DFT results

Within ωB97M-V, the gas-phase reaction Mo(OEt)4 → MoH(OEt)3 + MeCHO (remark: not checked against measurements) is found to have an activation enthalpy at 298 K (one step) of 122.1 kJ/mol, a Gibbs energy of activation at 298 K and 1 bar (one step) of 125 kJ/mol, a Gibbs energy of activation at 500 K and 1 bar (one step) of 125 kJ/mol, a Gibbs energy of activation at 700 K and 1 bar (one step) of 126 kJ/mol and an activation entropy at 298 K and 1 bar (one step) of -8 J/(mol K).

Within r2SCAN-D4//PBE0-D3(BJ), the gas-phase reaction BH2(OtBu) → BH2(OH) + Me2C=CH2 (remark: not checked against measurements) is found to have an activation enthalpy at 298 K (one step) of 200.1 kJ/mol.

gas-phase ligand exchange between MoF6 and BH3 to form MoHF5 and BH2F was studied in ωB97M-V//ωB97X-D3(BJ) (remark: not checked against measurements), where its activation enthalpy at 298 K (from separated reactants, singlet path) equals 23.5 kJ/mol.

Within ωB97M-V//ωB97X-D3(BJ), the gas-phase reaction RuO4 + cyclo[NHSiH2NHSiH2] → RuO3(cyclo[NSiH2NHSiH2])(OH) (second reactant: a molecular model of a silazane ring of two Si; surface modeled: silicon nitride) (remark: not checked against measurements; a structure keeps a stray imaginary mode; spin-contaminated) is found to have an activation enthalpy at 298 K (from separated reactants, singlet path) of 138.4 kJ/mol.

Within ωB97M-V//PBE0-D3(BJ), the gas-phase reaction IrH(PF3)4 + NH3 → Ir(NH2)(PF3)4 + H2 (remark: not checked against measurements; a lower saddle may have been missed; the barrier from the reactants' complex may be much higher) is found to have an activation enthalpy at 298 K (one step, from separated reactants) of 330.7 kJ/mol, a Gibbs energy of activation at 298 K and 1 bar (one step, from separated reactants) of 357 kJ/mol, a Gibbs energy of activation at 500 K and 1 bar (one step, from separated reactants) of 379 kJ/mol and a Gibbs energy of activation at 700 K and 1 bar (one step, from separated reactants) of 403 kJ/mol.

the gas-phase reaction In(NEtMe)3 → InH(NEtMe)2 + MeN=CHMe was studied in ωB97M(2)//PBE0-D3(BJ) (remark: not checked against measurements), where its activation enthalpy at 298 K (one step) equals 139.7 kJ/mol.

Within ωB97M(2)//PBE0-D3(BJ), the gas-phase reaction SiMe(OMe)3 + HF → SiMeF(OMe)2 + MeOH (remark: not checked against measurements; the barrier from the reactants' complex may be much higher) is found to have an activation enthalpy at 298 K (one step, from separated reactants) of 53.5 kJ/mol.

the gas-phase reaction GaH2(NEtMe) → GaH2(NHMe) + C2H4 was studied in ωB97M-V//PBE0-D3(BJ) (remark: not checked against measurements), where its activation enthalpy at 298 K (one step) equals 302.7 kJ/mol, its Gibbs energy of activation at 298 K and 1 bar (one step) equals 302 kJ/mol, its Gibbs energy of activation at 500 K and 1 bar (one step) equals 302 kJ/mol and its Gibbs energy of activation at 700 K and 1 bar (one step) equals 302 kJ/mol.

the gas-phase reaction Mo(MeCp)(CO)(NO) + SiH3OH → MoH(OSiH3)(MeCp)(CO)(NO) (second reactant: a molecular model of a lone silanol, in its smallest model; surface modeled: silica) was studied in ωB97M-V//ωB97X-D3(BJ) (remark: not checked against measurements), where its activation enthalpy at 298 K (from separated reactants, singlet path) equals -15.8 kJ/mol.

the gas-phase reaction Co(iPr-amd)2 + HF → CoF(iPr-amd) + HiPr-amd (iPr-amd: N,N'-diisopropylacetamidinato) was studied in ωB97M(2)//PBE0-D3(BJ) (remark: not checked against measurements; the saddle lies below the separated products; the reactants first form a complex; the barrier from the reactants' complex may be much higher), where its activation enthalpy at 298 K (one step, from separated reactants) equals -38.2 kJ/mol.

Within ωB97M-V//PBE0-D3(BJ), the gas-phase reaction Cd(NMe2)2 → CdH(NMe2) + MeN=CH2 (remark: not checked against measurements) is found to have an activation enthalpy at 298 K (one step) of 171.9 kJ/mol, a Gibbs energy of activation at 298 K and 1 bar (one step) of 173 kJ/mol, a Gibbs energy of activation at 500 K and 1 bar (one step) of 173 kJ/mol and a Gibbs energy of activation at 700 K and 1 bar (one step) of 173 kJ/mol.

Within CCSD(T)//PBE0-D3(BJ), the gas-phase reaction SiH2Br2 → SiBr2 + H2 (remark: the same calculation in ωB97M-V missed its lab check) is found to have an activation enthalpy at 298 K (one step) of 291.3 kJ/mol.

the gas-phase reaction ZrCp(NMe2)3 + NH3 → ZrCp(NH2)(NMe2)2 + HNMe2 was studied in ωB97M-V//PBE0-D3(BJ) (remark: not checked against measurements; the barrier from the reactants' complex may be much higher), where its activation enthalpy at 298 K (one step, from separated reactants) equals 22.8 kJ/mol, its Gibbs energy of activation at 298 K and 1 bar (one step, from separated reactants) equals 75 kJ/mol, its Gibbs energy of activation at 500 K and 1 bar (one step, from separated reactants) equals 109 kJ/mol and its Gibbs energy of activation at 700 K and 1 bar (one step, from separated reactants) equals 142 kJ/mol.

Within ωB97M-V//ωB97X-D3(BJ), the gas-phase abstraction Ru(cymene)(chd) + OH → Ru(cyclo[C(C(CH3)2)CHCHC(CH3)CHCH])(chd) + H2O (chd: 1,3-cyclohexadiene, cymene: p-cymene) (remark: this method missed its lab check on activation energies) is found to have an activation enthalpy at 298 K (from separated reactants, doublet path) of -43.1 kJ/mol.

the gas-phase reaction CH3NC(CH3)NCH2 → CH3NCCH2 + CH2NH was studied in PBE0-D3(BJ) (remark: the same calculation in ωB97M-V missed its lab check on main-group barriers), where its activation enthalpy at 298 K (one step) equals 298.8 kJ/mol and its activation entropy at 298 K and 1 bar (one step) equals 7 J/(mol K).

Within PBE0-D3(BJ)//ωB97X-D3(BJ), the addition channel of the gas-phase MoO2I2 + H2O reaction leading to MoO(OH)2I2 (remark: not checked against measurements) is found to have an activation enthalpy at 298 K (from separated reactants, singlet path) of 66.5 kJ/mol.